{"compound": "InMo3Se3", "space_group": "P63/m", "method": "r2SCAN+rVV10", "energy of formation [eV/atom]": -0.5}
{"compound": "MoY₆O₁₂", "space_group": "R3̄", "method": "DFT (r2SCAN)", "energy of formation [eV/atom]": -3.6}
{"compound": "Ruddlesden–Popper Sr3Ti2O7", "space_group": "I4/mmm", "system": "ion: H, by: interstitial, directions: 3", "method": "r2SCAN (on a learned potential's structures, which DFT didn't relax again where its forces were small, with any size correction from that potential's own relaxations)", "migration barrier for interstitial H in all three directions [eV]": 0.92}
{"compound": "PtLaGe (1 0 1) surface", "space_group": "Pnma", "method": "DFT (r2SCAN)", "surface energy [J/m2]": 0.8}
{"compound": "CaSiP₂", "space_group": "I4̄2d", "method": "DFT (r2SCAN)", "density [g/cm³]": 2.49, "cohesive energy [eV/atom]": 4.18}
{"compound": "H in W with 20000 ppm Ta at 500 °C", "method": "LDA", "migration barrier [eV]": 0.152, "trap's binding energy [eV]": 0.0925, "log10 of the apparent D in m²/s": -8.052, "log10 of the permeability in mol/(m s Pa^½)": -12.85}
{"compound": "SnSr₃S", "space_group": "Pnma", "method": "DFT (r2SCAN)", "calculated band gap [eV]": 1.1}
{"compound": "MgKSb", "space_group": "P4/nmm", "method": "r2SCAN+rVV10", "energy of formation [eV/atom]": -0.7}
{"compound": "rhombohedral BS", "method": "DFT (r2SCAN)", "density [g/cm³]": 2.46, "energy above competing phases [meV/atom]": 6, "cohesive energy [eV/atom]": 5.05}
{"compound": "AuBa", "space_group": "Cmcm", "method": "DFT-PBE", "density [g/cm³]": 8.06, "energy above competing phases [meV/atom]": 5, "cohesive energy [eV/atom]": 3.21, "states at Fermi level [per eV per atom]": 0.73}
{"compound": "AgLi₃Te₂", "space_group": "Cmcm", "method": "an optimally tuned hybrid with spin-orbit coupling", "calculated band gap [eV]": 3.2}
{"compound": "AlRbGe", "space_group": "P4/nmm", "method": "DFT (r2SCAN)", "density [g/cm³]": 3.70, "energy above competing phases [meV/atom]": -56, "cohesive energy [eV/atom]": 2.98, "states at Fermi level [per eV per atom]": 0.14}